Crystal  Case  Method  Remark  Result
bilayer of PtSSe (Se-Pt-S from the bottom) on PtSSe (S-Pt-Se from the bottom) midway between AbC AbC and AbC BcA stacking  sites lettered from the bottom, anions in capitals  optB86b-vdW  not checked against measurements; sensitive to the choice of valence shells  energy relative to AbC AbC stacking 28.86 meV per unit cell; interlayer spacing between the facing atomic planes 3.155 Å
ZrSSe-on-SnS$_2$ heterobilayer at a fractional upper-layer shift of 5/6 of the long unit-cell diagonal from the AbC CaB registry, ZrSSe ordered Se-Zr-S bottom to top  sites lettered from the bottom, anions in capitals, strained to a common lattice, AbC AbC is at 1/3  r²SCAN+rVV10  not checked against measurements  energy relative to AbC AbC stacking 54.14 meV per unit cell; interlayer spacing between the facing atomic planes 3.471 Å; electrostatic potential step (vacuum above minus below) -6.9 mV